Calculated properties

Q: What does DFT-HSE06 give for a Ni interstitial (Ni_i) in monoclinic HfO2 (space group P21/c, monoclinic) (N↑ − N↓ equivalent to 0 μB at q = +2 and 1 μB at q = +1)?
A: The charge-state transition level (2+/1+) referenced to the VBM is 2.70 eV and the charge-state transition level (2+/1+) under the CBM is 3.02 eV.

Q: What does PBEsol on r²SCAN geometries give for dissolved Rh in TiN (space group Fm-3m) (rich limits set by the pure elements or spontaneous vacancies, ignoring other compounds) (remark: the same calculation in r2SCAN missed its lab check)?
A: The activation energy for Ti-vacancy-mediated diffusion at equilibrium under Ti-rich conditions, referenced to the most stable site is 5.96 eV, the equilibrium Ea for N-vacancy-assisted diffusion from the ground-state site, Ti-rich is 3.30 eV, the equilibrium Ea for Ti-vacancy-assisted diffusion from the ground-state site, N-rich is 2.66 eV and the activation energy for N-vacancy-mediated diffusion at equilibrium under N-rich conditions, referenced to the most stable site is 10.16 eV.

Task: estimate the RPBE//rev-vdW-DF2 result for CH2CH2OH on EtCp-precovered Ir(111) (1.9 EtCp/nm²) (simulation cell of 1.61 nm² in the surface plane) (remark: the same calculation in rev-vdW-DF2 missed its lab check on clean surfaces).
Answer: E_form (ref. CH4(g), H2O(g), H2(g)) 2.66 eV

Task: estimate the r²SCAN+rVV10 result for InMe3 adsorbed on α-cristobalite SiO2(101) with 4.9 Si-H per nm² (intact molecule, surface coverage 0.61 nm^-2).
Answer: shortest bond from adsorbate In to surface O 2.71 Å and largest adsorption-induced change in In-C bond length 0.014 Å

Task: estimate the r²SCAN+rVV10 result for the band of the umbrella of CH3 bonded to two Si (mixed with the rock of CH3 bonded to two Si; one mode per cell) at the reacting site after the step SiMe3(NMe2) → SiMe3* + NMe2* on bare beta-Si3N4 (0001) (lateral cell size 1.5 nm²) (remark: the product may have lower forms).
Answer: fraction of the band's vibrational character from the assigned motion 56 %

Q: What does DFT-HSE06 give for a complex of a substitutional C impurity at the Al site and a substitutional Ge impurity at the Al site (C_Al–Ge_Al) in alpha-Al2O3 (most stable configuration of each charge state) (remark: the supercell may bias an open shell's anisotropy; not checked against measurements)?
A: The CTL (+1/0) referenced to the valence band edge, cell volume changed hydrostatically by -1.5% is 4.772 eV, the CTL (+1/0) referenced to the valence band edge, cell volume changed hydrostatically by +1.5% is 4.727 eV, the defect level E(+1/0) − Ev, (001) biaxial strain of -2% is 4.894 eV, the (+1/0) charge transition level above the VBM at -1% strain under uniaxial stress along [100] is 4.773 eV and the (+1/0) charge transition level above the VBM at +1% strain under uniaxial stress along [100] is 4.687 eV.

Q: What does TASK give for B_Si near the interface of SiO2 with the polar (0001) and (000-1) faces of 4H-SiC (1.5 Å into the amorphous SiO2 from interface 2, the C face, (000-1), of 4H-SiC against SiO2, at a site bonded to 1 C + 3 O) (remark: one site in one model; one charge is only metastable; the same calculation in HSE06 missed its lab check)?
A: The position of the +1/0 charge transition level relative to the valence-band maximum of 4H-SiC is -0.53 eV.

Q: What does DFT-HSE06 give for interstitial O near the a-HfO2/a-In2O3 interface (d = 2.3 Å from interface 2 into a-In2O3, first shell: 1 In / 1 O (charge +2), 3 In (charge -2)) (remark: one site in one model; the defect moves or rebonds away from this site; not converged with the cell's size; its depth differs with its charge; this method missed its lab check)?
A: The effective correlation energy U for defect charge q = 0 is 0.86 eV and the effective correlation energy U for defect charge q = -1 is -0.55 eV.

Q: What does HSE06 ΔSCF on r²SCAN+rVV10 geometries give for a C atom (bonded to H and 2 C; C-C 1.37 to 1.43 Å) of intact adsorbed Ru(EtCp)2 on bare Si0.5Ge0.5(100), with buckled dimers (p(2×2)) (coverage 0.82 per nm²) (remark: not checked against measurements; one random arrangement of the alloy; partly dissociated, with a bond stretched by over 18%; less sure, as electrons probably drifted into a level that the hole pulls down)?
A: The core-level C 1s binding-energy shift (relative to C bonded to H, 2 C and Ru in gaseous Ru(EtCp)2, 1.43, 1.43 and 2.18 Å from its heavy neighbours) is -0.67 eV.

Q: What does harmonic transition-state theory on RPBE//rev-vdW-DF2 give for the reaction Mo((CH3)3CN)2(N(CH3)2)2* → Mo((CH3)3CN)(N(CH3)2)2* + (CH3)3CN* on Mo(110) precovered with 24.0 B per nm² (1.75 nm² cell) (remark: the saddle has no imaginary mode on a rigid slab; the surface itself rearranges; the search may have missed a lower arrangement of the layer; DFT didn't follow the whole path; may be too fast, as any rise to the separated fragments isn't counted)?
A: The log10 kf(200 °C) in s⁻¹ is 4.4, the log10 kf(300 °C) in s⁻¹ is 6.0, the log10 kf(400 °C) in s⁻¹ is 7.2 and the log10 of the reactive sticking coefficient at 300 °C is -15.7.

Task: estimate the PBEsol on rescaled r²SCAN geometries result for an excess bromine atom in a-TiSi (averaged over supercells, no ZPE correction) (remark: not checked against measurements; a saddle's energy may be too low, if the glass itself settled; an unconverged hop may be higher; the chain of hops may not join up in DFT; for H in metallic glasses such barriers are mostly above the measured ones; a learned potential made the glass).
Answer: activation energy for permeation per atom relative to Br2 gas 3.10 eV

Q: What does ωB97X-D3(BJ) give for the transition state of the gas-phase oxidative addition Pt(CH3)2(CO)2 + GeH4 → PtH(GeH3)(CH3)2(CO)2 (singlet path)?
A: The r(Ge–H) for the bond being broken is 1.76 Å, the Ge–H Mayer BO (bond being broken) is 0.62, the distance between the Pt and Ge atoms of the bond being made is 2.61 Å, the MBO of the forming Pt–Ge bond is 0.40, the distance between the Pt and H atoms of the bond being made is 1.74 Å and the MBO of the forming Pt–H bond is 0.33.

Q: What does DFT-r2SCAN give for orthorhombic TiSi2 (space group Cmcm, orthorhombic) (C49 phase (a < c < b setting), uniaxial tensile stress along [010], all other stress components relaxed)?
A: The length of the most stretched Ti–Si bond at 12.5% tensile strain is 3.024 Å, the length of the most stretched Ti–Si bond at 15% tensile strain is 3.075 Å, the length of the most stretched Ti–Si bond at 17.5% tensile strain is 3.131 Å, the length of the most stretched Ti–Si bond at 20% tensile strain is 3.193 Å, the length of the most stretched Ti–Si bond at 22.5% tensile strain is 3.268 Å and the length of the most stretched Ti–Si bond at 23.8% tensile strain is 3.308 Å.

Task: estimate the optB88-vdW on rev-vdW-DF2 geometries result for an ordered monolayer of the sulfonic acid C10H5F17O3S (R-SO3H → RSO3* + H*, R = 1H,1H,2H,2H-perfluorodecyl, H* on a surface anion) on bare anatase TiO2(101) (remark: not checked against measurements; a small difference, which magnifies errors).
Answer: grafting energy per additional molecule between grafting densities of 2.07 and 2.58 nm⁻² (negative = favourable) -3.6 eV and grafting energy per additional molecule between grafting densities of 2.58 and 3.45 nm⁻² (negative = favourable) -2.9 eV

Task: estimate the RPBE//rev-vdW-DF2 result for atomic Ti adsorbed on Al-terminated γ-TiAl(110) precovered with 15.3 Al per nm² (simulation cell of 1.37 nm² in the surface plane) (remark: the same calculation in rev-vdW-DF2 missed its lab check on clean surfaces).
Answer: E_form relative to bulk Ti 0.55 eV and adsorption energy difference from the bare surface (positive if weaker) 0.09 eV

Q: What does rev-vdW-DF2 with HSE06 band edges give for a substitutional Co impurity at the Al site (Co_Al) in yttrium aluminum garnet (Y3Al5O12) (site 16a, first shell 6 × O at 1.92 Å on average, μi = μi(elemental)) (remark: not checked against measurements)?
A: The formation energy (EF = Eg/2) is 5.64 eV and the lowest-formation-energy charge state at midgap is 0.00 e.

Q: What does r²SCAN+rVV10 give for the reaction ZrCl4 → ZrCl3* + Cl* (dissociative adsorption) on unfunctionalized a-InGaZnO4 (periodic cell with a 1.16 nm² cross section) (remark: this method missed its lab check on barriers; one patch of a glass that a learned potential made)?
A: The activation energy Ea measured from the adsorbed state is 0.44 eV, the ΔETS (vs. separated reactants) is -3.35 eV and the barrier ΔE‡ to the back reaction is 0.09 eV.

Task: estimate the transition-state theory on r²SCAN+rVV10 result for the reaction Mg-O + NH3 → Mg-NH2 + H-O of one molecule with one Mg-O bond in amorphous-phase CaMgSi2O6 (at one 1.97 Å Mg–O bond chosen for a low-energy product, with the attacked Mg bonded to 4 O and the leaving O bonded to 1 Si and 2 Mg at 112° and 125° to the bond) (remark: not checked against measurements; a learned potential made the glass; other bonds change too; may be several orders of magnitude too high; the search is unsure in glasses with a metal; the attacked bond doesn't fully break; no tunnelling or back reaction).
Answer: log10(r/s⁻¹) for the per-bond rate r at 25 °C and an equilibrium gas pressure of 1 bar -13.1

Task: estimate the LAK on r²SCAN geometries result for an O atom (bonded to 1 In and 2 Ga; 3.99 Å from the defect) at an O vacancy holding two H (charge +2; as one H on metal and a hydroxyl; the missing O was bonded to 1 In and 2 Ga; nearest metals Ga at 1.9 Å, In at 1.9 Å, Ga at 3.1 Å, Ga at 3.2 Å and Ga at 3.6 Å) in amorphous In-Ga-Zn oxide (In:Ga:Zn = 2:3:1) (remark: such values missed their lab check; a learned potential made the glass; includes a lasting rearrangement of the glass).
Answer: electric quadrupole coupling constant C_Q of the O-17 nucleus 4.71 MHz

Q: What does DFT-r2SCAN give for a complex of a substitutional F impurity at the O site and a substitutional Fe impurity at the Ga site (F_O–Fe_Ga) in beta-Ga2O3 (space group C2/m, monoclinic) (most stable configuration of each charge state) (remark: not checked against measurements)?
A: The ΔV_rel (q = +1, EF = EV) is 2.9 Å³ and the V_rel (q = +1, EF = CBM) is 10.1 Å³.

Q: What does PBEsol on r²SCAN geometries give for an interstitial metal atom, Nb, in a-SiN:H with hydrogen concentration of 20 at.% (charge state q = +1, electron chemical potential at midgap, average over the cells' most stable sites) (remark: not checked against measurements; the glass is a bond-switching model)?
A: The dissolution energy relative to bulk Nb is 1.39 eV and the solution energy relative to an isolated Nb atom is -6.31 eV.

Q: What does r²SCAN with half a core hole give for an O atom (neighbours Zn at 1.91 Å (which has 4 O), Zn at 1.91 Å (4 O), Zn at 1.96 Å (4 O), Zn at 2.30 Å (5 O); 2.58 Å from the defect) at an O vacancy (charge +2; the missing O was bonded to 1 In and 2 Zn; nearest metals Zn at 2.2 Å, Zn at 2.3 Å, In at 2.4 Å, Zn at 3.1 Å and In at 3.1 Å) in amorphous In-Ga-Zn-O (In:Ga:Zn = 2:1:3) (remark: such values missed their lab check; a learned potential made the glass)?
A: The O K-edge absorption onset shift relative to the same atom without the defect is -0.25 eV and the ΔE_centroid (O K-edge XAS, relative to the same atom without the defect) is 0.01 eV.

Q: What does r²SCAN+rVV10 on rev-vdW-DF2 geometries give for an ordered monolayer of the phosphonic acid C12H27O3P (R-PO(OH)2 → RPO3* + H2, R = dodecyl) on bare Rh(111) (3.22 molecules per nm², 1 per cell) (remark: this kind of calculation missed its lab check; such changes were mostly too negative)?
A: The work-function modification Δϕ due to the coating is -0.67 eV.

Q: What does B3LYP-D4/C-PCM give for the seventh transition state in the aqueous cleavage of the Si-O bond of Si(NH2)2(OH)-OSiH3 (a cluster model of silicon oxynitride) by H3PO4 with H3O⁺ (3 further explicit waters, etchant at 1 mol/L, its parts already together, associative path; at this point: H transfer)?
A: The r(Si–O_leaving) is 1.826 Å and the absolute value of the imaginary frequency is 505 1/cm.